Simulation summary

ε-FeO(OH); GGA-PBE; magnetic moment 0.0 μB/atom